rock-salt silver monobromide in Fm3̄m, No. 225 by MACE-MPA-0 (machine-learned potential) -> formation energy -0.5 eV per atom; vs experiment: formation enthalpy -100.37 kJ/mol (298 K)
GaP (gallium monophosphide), +1.6% (001) biaxial strain by GW (G0W0@PBE) -> computed smallest direct gap 2.512 eV; vs experiment: unstrained GaP (F-43m): smallest direct gap 2.9 eV (0 K)
scheelite-type strontium molybdate(VI) by DFT-PBEsol -> lattice constant a 5.390 Å, lattice constant c 11.90 Å, density 4.755 g/cm³, mean distance to the nearest neighbour 1.908 Å, mean distance from Sr to its 8 nearest neighbours 2.579 Å; vs experiment: a = 5.36, c = 11.94 Å (scheelite), density 4.662 g/cm³ (scheelite)
ordered In₀.₅Al₀.₅N in R3m, No. 160 by DFT-PBE -> hole mass (harmonic mean over directions) 0.319 m_e